Calculated properties

Q: What does DD-r²SCANH give for C2H6Zn (space group P21/c, #14)?
A: The theoretical bandgap energy is 7.31 eV.

Q: What does r²SCAN+SOC give for K2TiWN4 (space group I-4)?
A: The mean atomic volume is 17.4 Å³/atom.

Task: estimate the v2-sregTM result for CrFePt6 (space group P4/mmm, #123).
Answer: DOS near EF (about ±0.2 eV) 1.063 states/eV per atom, spin polarization around the Fermi energy 28.48 % and highest spin moment of any atom 3.354 Bohr magnetons

Q: What does TM give for Sc6TaO12 (space group R-3, #148) (on the lattice of Gd6TaO12)?
A: The theoretical bandgap energy is 0.00 eV.

Q: What does PBEsol give for β1-K2UF6?
A: The a-axis length is 6.545 angstrom, the unit cell dimension c is 3.685 angstrom, the density ρ is 5.227 g/cc and the mean distance to the closest neighbouring atom is 2.366 angstrom.
As measured, it has a = 6.54 Å (β1-Na2ThF6 type) and a density of 5.123 g/cm³ (β1, single crystal, calculated from X-ray cell, X-ray diffraction).

Q: What does BEEF-vdW give for In2SnSe (space group Pmn21, #31) (remark: doubtful: it includes the strain energy of another functional's geometry)?
A: The total-energy difference E − E(ordered I-42d) is 16.40 meV per atom.

Task: estimate the LDA result for Cs2SnCl5Br (space group I4mm, #107) (on the lattice of Cs2GeCl5Br).
Answer: electron effective mass m* 0.47 m0

Task: estimate the WC result for CsCl-type PdIn (-3% biaxial strain in the (111) plane).
Answer: DOS near EF (about ±0.2 eV) 0.348 states/eV per atom and mean magnitude of the group velocity on the Fermi surface 10.21 10⁵ m/s

Task: estimate the M06-SX result for In2Al6Sb5As3 (space group P3m1, #156).
Answer: theoretical minimum vertical band gap 0.471 eV

Q: What does BEEF-vdW give for hexagonal MnFeGe (+2% uniaxial strain along [1-100])?
A: The theoretical bandgap energy is 0.00 eV.

Q: What does PET-OMat-S (machine-learned potential) give for InAl5As5Sb (space group Cm, #8) (+0.8% uniaxial strain along [010])?
A: The mean atomic volume is 25.6 Å³/atom.

Task: estimate the WC result for CrRePt6 (space group P4/mmm, #123).
Answer: net magnetic moment μ 0.52 μB/atom